Computed values

1. Y3Pt3Zn in #63: DFT-r2SCAN reflectance (λ = 450 nm) 43 %, reflectance (λ = 550 nm) 56 %, reflectance (λ = 633 nm) 61 %, reflectance (λ = 650 nm) 61 %
2. DyNpPo4 in #44, 237Np Mössbauer effect: r2SCAN+rVV10 isomeric shift of Np referred to NpAl2 20 mm/s
3. Cr2GeO4F2 in #62: r2SCAN+U enthalpy of formation -2.5 eV per atom
4. ScNi3Zn9 in #12: DFT-r2SCAN bare conduction-electron plasma energy Ep 4.21 eV, unscreened plasma energy (minimum over polarisation directions) 3.72 eV, lowest bulk plasmon energy 12.97 eV, plasmonic quality factor −ε1/ε2 at 633 nm 0.18, fraction of incident sunlight absorbed by an opaque specimen 34 %, T_vis of a 10 nm film 24 %